[r2SCAN+rVV10, against HSE06's band edges] Mg₄Se₃S in R3m, #160, Pᵢ: donor ionization energy ΔED from the conduction band edge = 2.35 eV, acceptor energy level EA measured from the top of the valence band = 2.35 eV, energy separation between the deepest defect level and the nearest band edge = 1.34 eV
[r2SCAN, against HSE06's band edges] kyanite (Al₂SiO₅), Pᵢ: donor ionization energy ΔED from the conduction band edge = 2.89 eV, acceptor energy level EA measured from the top of the valence band = 4.81 eV, energy separation between the deepest defect level and the nearest band edge = 3.47 eV
[a hydrogen-like model (on r2SCAN+rVV10's band mass)] Bi4Te3Se3 in R3m, interstitial Cd (remark: a hydrogen-like estimate): donor ionization energy ΔED from the conduction band edge = 0.00 eV, energy separation between the deepest defect level and the nearest band edge = 0.00 eV
[r2SCAN, against HSE06's band edges] Y2Ti3O9 in Pnma, Zn on Y's site: donor ionization energy ΔED from the conduction band edge = 3.08 eV, energy separation between the deepest defect level and the nearest band edge = 0.80 eV, EA − EV for Zn = 0.80 eV
[r2SCAN+rVV10, against HSE06's band edges] Ag₂CdSnTe₃S in Cm, #8, Niᵢ: donor ionization energy ΔED from the conduction band edge = 0.47 eV, energy separation between the deepest defect level and the nearest band edge = 0.20 eV
[a hydrogen-like model (on r2SCAN's band mass)] In₄GeSe₄ in Pa3̄, #205, Hᵢ (remark: a hydrogen-like estimate): donor ionization energy ΔED from the conduction band edge = 0.01 eV, energy separation between the deepest defect level and the nearest band edge = 0.01 eV
[a hydrogen-like model (on r2SCAN's band mass)] Ag₃Ge₅P₆ in I4̄3m, #217, Liᵢ (remark: a hydrogen-like estimate): donor ionization energy ΔED from the conduction band edge = 0.01 eV, energy separation between the deepest defect level and the nearest band edge = 0.01 eV
[r2SCAN, against HSE06's band edges] Si₁₉Te₈ in R3c, #161, Ti(Si): donor ionization energy ΔED from the conduction band edge = 0.89 eV, acceptor energy level EA measured from the top of the valence band = 1.18 eV, energy separation between the deepest defect level and the nearest band edge = 0.52 eV